Computed values

Compound, Space group, Functional, Result
Bi2 Ca2 Zn1, No. 36, r²SCAN+rVV10, electron density of states mass 0.45 m_e; effective density of conduction states at 300 K 7.5e+18 per cm³; distance to the next conduction band 0.43 eV; hole mass 0.23 m_e; hole density of states mass 0.42 m_e; effective density of valence states at 300 K 6.9e+18 per cm³
Be1 Cu2 Sn1 Te4, No. 82, r²SCAN+rVV10, electron density of states mass 0.36 m_e; effective density of conduction states at 300 K 5.4e+18 per cm³; distance to the next conduction band 1.25 eV; hole mass 0.42 m_e; hole density of states mass 0.98 m_e; effective density of valence states at 300 K 2.4e+19 per cm³
CaBe2(PO4)2, P21/c, r2SCAN, electron density of states mass 0.55 m_e; effective density of conduction states at 300 K 1e+19 per cm³; distance to the next conduction band 0.74 eV; hole mass 11 m_e; hole density of states mass 12 m_e; effective density of valence states at 300 K 1e+21 per cm³
β-Li₃TaO₄, No. 15, r2SCAN, electron density of states mass 2.7 m_e; effective density of conduction states at 300 K 1.1e+20 per cm³; distance to the next conduction band 0.00 eV; hole mass 4.5 m_e; hole density of states mass 9.0 m_e; effective density of valence states at 300 K 6.8e+20 per cm³
C₁₂H₁₁N₃O₃, No. 2, r²SCAN+rVV10, electron density of states mass 6.4 m_e; effective density of conduction states at 300 K 4e+20 per cm³; distance to the next conduction band 0.15 eV; hole mass 2.8 m_e; hole density of states mass 4.1 m_e; effective density of valence states at 300 K 2.1e+20 per cm³
orthorhombic Sr₂ScGaO₅, -, r2SCAN, electron density of states mass 0.48 m_e; effective density of conduction states at 300 K 8.3e+18 per cm³; distance to the next conduction band 0.94 eV; hole mass 1.0 m_e; hole density of states mass 2.3 m_e; effective density of valence states at 300 K 8.7e+19 per cm³
Mg1 Ni1 O8 W2, No. 1, r²SCAN+U, electron density of states mass 12 m_e; effective density of conduction states at 300 K 1e+21 per cm³; distance to the next conduction band of its spin 0.02 eV; hole mass 3.2 m_e; hole density of states mass 6.6 m_e; effective density of valence states at 300 K 4.2e+20 per cm³
Pb2In(PO4)(P2O7), P21/c, r2SCAN, electron density of states mass 4.5 m_e; effective density of conduction states at 300 K 2.4e+20 per cm³; distance to the next conduction band 0.00 eV; hole mass 12 m_e; hole density of states mass 7.5 m_e; effective density of valence states at 300 K 5.1e+20 per cm³
Au1 Bi1 Te2, No. 166, r²SCAN+rVV10, electron density of states mass 1.0 m_e; effective density of conduction states at 300 K 2.7e+19 per cm³; distance to the next conduction band 0.73 eV; hole mass 0.66 m_e; hole density of states mass 3.3 m_e; effective density of valence states at 300 K 1.5e+20 per cm³
BaAgSF, P4/nmm, r2SCAN, electron density of states mass 0.43 m_e; effective density of conduction states at 300 K 7.1e+18 per cm³; distance to the next conduction band 1.26 eV; hole mass 1.2 m_e; hole density of states mass 3.5 m_e; effective density of valence states at 300 K 1.6e+20 per cm³
C15H13FN2O3, P-1, r²SCAN+rVV10, electron density of states mass 9.6 m_e; effective density of conduction states at 300 K 7.5e+20 per cm³; distance to the next conduction band 0.05 eV; hole mass 34 m_e; hole density of states mass 11 m_e; effective density of valence states at 300 K 9.4e+20 per cm³
C₂₀H₂₀Br₄O₈, No. 2, r²SCAN+rVV10, electron density of states mass 4.9 m_e; effective density of conduction states at 300 K 2.8e+20 per cm³; distance to the next conduction band 2.33 eV; hole mass 3.4 m_e; hole density of states mass 4.6 m_e; effective density of valence states at 300 K 2.5e+20 per cm³
Cl6 Cs3 Na1 Rb2, No. 12, r²SCAN+rVV10, electron density of states mass 0.43 m_e; effective density of conduction states at 300 K 7.2e+18 per cm³; distance to the next conduction band 1.30 eV; hole mass 6.6 m_e; hole density of states mass 10 m_e; effective density of valence states at 300 K 8e+20 per cm³
Br5 Na2 Sc1, No. 63, r²SCAN+rVV10, electron density of states mass 3.8 m_e; effective density of conduction states at 300 K 1.9e+20 per cm³; distance to the next conduction band 0.00 eV; hole mass 2.2 m_e; hole density of states mass 2.8 m_e; effective density of valence states at 300 K 1.2e+20 per cm³
F10 Sr1 Ti2, No. 15, r2SCAN, electron density of states mass 7.2 m_e; effective density of conduction states at 300 K 4.8e+20 per cm³; distance to the next conduction band 0.00 eV; hole mass 23 m_e; hole density of states mass 26 m_e; effective density of valence states at 300 K 3.2e+21 per cm³
Cr3 Mg1 O12 Y4, No. 2, r²SCAN+U, electron density of states mass 2.9 m_e; effective density of conduction states at 300 K 1.2e+20 per cm³; distance to the next conduction band of its spin 2.61 eV; distance to the conduction bottom of the other spin 1.57 eV; hole mass 6.9 m_e; hole density of states mass 4.6 m_e